{"formula": "Hf6TiN7", "sg": "R-3", "case": "neutral N vacancy (next to 6 Hf), 28-atom cell", "xc": "r2SCAN meta-GGA", "mean outward relaxation of the nearest neighbours around the defect [Å]": 0.015, "largest atomic shift in the host crystal [Å]": 0.033}
{"formula": "Ca2Ir5B4", "sg": "Fmmm", "case": "neutral Ir vacancy (site 3 of 3), 44-atom cell", "xc": "r2SCAN meta-GGA", "mean outward relaxation of the nearest neighbours around the defect [Å]": 0.006, "largest atomic shift in the host crystal [Å]": 0.123}
{"formula": "ordered SrAg2Sb0.5As1.5", "sg": "P-4m2, No. 115", "case": "neutral vacancy on the As sublattice (VAs) (8-fold site), cell size N_atoms = 30", "xc": "r2SCAN meta-GGA", "mean outward relaxation of the nearest neighbours around the defect [Å]": 0.012, "largest atomic shift in the host crystal [Å]": 0.134}
{"formula": "Ga2PtIrBa", "sg": "P4/nmm, No. 129", "case": "neutral vacancy on the Ga sublattice (VGa) (5-fold site), cell size N_atoms = 30", "xc": "r2SCAN meta-GGA", "mean outward relaxation of the nearest neighbours around the defect [Å]": -0.062, "largest atomic shift in the host crystal [Å]": 0.503}
{"formula": "WV3", "sg": "Fm-3m, No. 225", "case": "neutral vacancy on the vanadium sublattice (v_V) (next to 4 V and 4 W), cell size N_atoms = 32", "xc": "r2SCAN meta-GGA", "mean outward relaxation of the nearest neighbours around the defect [Å]": -0.115, "largest atomic shift in the host crystal [Å]": 0.124}
{"formula": "Au4Ag7Sb", "sg": "C2/m", "case": "neutral Ag vacancy (site 3 of 4), 36-atom cell", "xc": "r2SCAN meta-GGA", "mean outward relaxation of the nearest neighbours around the defect [Å]": -0.049, "largest atomic shift in the host crystal [Å]": 0.177}
{"formula": "InCu4Pd7", "sg": "P-1, No. 2", "case": "neutral vacancy on the Pd sublattice (VPd) (site 3 of 4), cell size N_atoms = 24", "xc": "r2SCAN meta-GGA", "mean outward relaxation of the nearest neighbours around the defect [Å]": -0.041, "largest atomic shift in the host crystal [Å]": 0.198}
{"formula": "PdZr2Hf", "sg": "P4/mmm, No. 123", "case": "neutral Pd-on-Zr antisite defect (PdZr), cell size N_atoms = 32", "xc": "r2SCAN meta-GGA", "mean outward relaxation of the nearest neighbours around the defect [Å]": -0.011, "largest atomic shift in the host crystal [Å]": 0.096}